| Formula | Symmetry | Case | Theory | Remark | Result |
|---|---|---|---|---|---|
| tetragonal Ge1 Hf4 O16 Si1 Sn2 | P4̄m2 | -2% uniaxial deformation along [100] | PBEsol | doubtful: the cells may differ in a second way, such as a distortion that only some of them made, so their differences needn't come from the stated change | energy relative to the unstrained structure 2.326 meV atom⁻¹; σ (uniaxial, tension positive) -4.432 GPa |
| orthorhombic O4 Si1 Sn1 | Cmmm | biaxial ε∥ = +0.75%, (001) plane | rev-vdW-DF2 | - | energy relative to the unstrained structure 1.356 meV atom⁻¹; mean in-plane stress σ∥ (positive = tensile) 2.787 GPa |
| tetragonal Al2 La1 O6 Y1 | I4̄2m | biaxial ε∥ = +0.8%, (001) plane | PBEsol | - | energy relative to the unstrained structure 1.277 meV atom⁻¹; mean in-plane stress σ∥ (positive = tensile) 2.712 GPa |
| SrSi2 | P4132 | -3% biaxial strain in the (111) plane | PET-OMat-S (machine-learned potential) | - | energy relative to the unstrained structure 17.54 meV atom⁻¹; mean in-plane stress σ∥ (positive = tensile) -4.031 GPa |
| tetragonal Al1 Zr2 | I4/mcm | biaxial ε∥ = +1.6%, (001) plane | PET-OMat-S (machine-learned potential) | - | energy relative to the unstrained structure 3.776 meV atom⁻¹; mean in-plane stress σ∥ (positive = tensile) 1.765 GPa |
| Bi-IV | Cmce | (100) biaxial strain, ε∥ = +1%, ε⊥ = 0 | PBEsol | doubtful | energy relative to the unstrained structure 2.247 meV atom⁻¹ |
| M'-type DyTaO₄ | - | under uniaxial strain of -3% in the [010] direction, other dimensions fixed | PBEsol | not the ground state; doubtful | energy relative to the unstrained structure 8.021 meV atom⁻¹ |
| rhombohedral Cd1 K4 P2 | R3̄m | under uniaxial strain of +1.6% in the [112̄0] direction, other dimensions fixed | r2SCAN | - | energy relative to the unstrained structure 0.894 meV atom⁻¹; σ (uniaxial, tension positive) 0.486 GPa |
| SnPtS4 | P2/m | -0.75% biaxial strain in the (001) plane | PBE+D3(BJ) | - | energy relative to the unstrained structure 0.850 meV atom⁻¹; mean in-plane stress σ∥ (positive = tensile) -0.830 GPa |
| monoclinic Ag1 As1 Hg1 S3 | Cc | biaxial ε∥ = +0.8%, (010) plane | r2SCAN | - | energy relative to the unstrained structure 0.466 meV atom⁻¹; mean in-plane stress σ∥ (positive = tensile) 0.465 GPa |
| cubic perovskite SrNbO3 | Pm-3m | -3% uniaxial strain along [001], other dimensions held | PET-OMAD-S (machine-learned potential) | - | energy relative to the unstrained structure 14.65 meV atom⁻¹; σ (uniaxial, tension positive) -12.88 GPa |
| tetragonal Ag2 Cu4 Ni1 | I4mm | (001) biaxial strain, ε∥ = -4.5%, ε⊥ = 0 | PBEsol | doubtful | energy relative to the unstrained structure 67.29 meV atom⁻¹; mean in-plane stress σ∥ (positive = tensile) -19.46 GPa |
| As1 Br1 Zr1 | - | freestanding sheet, uniaxial strain of +1.2% in the sheet plane, transverse to the shortest primitive vector | LDA | - | energy relative to the unstrained structure 0.921 meV atom⁻¹; 2D uniaxial stress σ (positive in tension) 0.647 N/m |
| rutile MgF2 | P42/mnm | -1% biaxial strain in the (001) plane | PET-MAD-S 1.6+D3(BJ) (machine-learned potential) | - | energy relative to the unstrained structure 1.376 meV atom⁻¹; mean in-plane stress σ∥ (positive = tensile) -2.098 GPa |
| tetragonal Ga1 N3 Sc2 | I4/mmm | -3.6% uniaxial deformation along [001] | r2SCAN | - | energy relative to the unstrained structure 14.80 meV atom⁻¹; σ (uniaxial, tension positive) -12.49 GPa |
| cubic B6 Y1 | Pm3̄m | biaxial ε∥ = +0.75%, (111) plane | CHGNet 0.3.0 (machine-learned potential) | - | energy relative to the unstrained structure -0.304 meV atom⁻¹; mean in-plane stress σ∥ (positive = tensile) -0.657 GPa |
| IrO2 | P42/mnm | +1% biaxial strain in the (110) plane | PET-MAD-S 1.6 (machine-learned potential) | - | energy relative to the unstrained structure 4.930 meV atom⁻¹; mean in-plane stress σ∥ (positive = tensile) 6.757 GPa |
| tetragonal Hf1 O4 Ti1 | P4̄2₁m | biaxial ε∥ = -2.4%, (110) plane | PBE | doubtful | energy relative to the unstrained structure 25.40 meV atom⁻¹ |
| trigonal In2 N4 Sc1 Y1 | P3m1 | (112̄0) biaxial strain, ε∥ = +3%, ε⊥ = 0 | MACE-MPA-0+D3(BJ) (machine-learned potential) | - | energy relative to the unstrained structure 20.35 meV atom⁻¹; mean in-plane stress σ∥ (positive = tensile) 6.613 GPa |
| orthorhombic perovskite BaTiO₃ | - | (001) biaxial strain, ε∥ = +1.5%, ε⊥ = 0 | PBE | - | energy relative to the unstrained structure 5.330 meV atom⁻¹; mean in-plane stress σ∥ (positive = tensile) 4.368 GPa |
| SiO2 | P6222 | +3% biaxial strain in the (11-20) plane, other dimensions held | PET-OMAD-S (machine-learned potential) | - | energy relative to the unstrained structure 22.82 meV atom⁻¹; mean in-plane stress σ∥ (positive = tensile) 8.414 GPa |
| trigonal Cu1 Pt1 | P3m1 | biaxial ε∥ = +2.25%, (0001) plane | CHGNet 0.3.0 (machine-learned potential) | - | energy relative to the unstrained structure 9.616 meV atom⁻¹; mean in-plane stress σ∥ (positive = tensile) 4.574 GPa |
| Ruddlesden–Popper Sr₃V₂O₇ | - | under uniaxial strain of +2% in the [001] direction, other dimensions fixed | PET-OMAD-S (machine-learned potential) | - | energy relative to the unstrained structure 3.565 meV atom⁻¹; σ (uniaxial, tension positive) 4.585 GPa |
| In2ScAlN4 | Cm | +1% uniaxial strain along [100] | r2SCAN | - | energy relative to the unstrained structure 0.711 meV atom⁻¹; σ (uniaxial, tension positive) 1.760 GPa |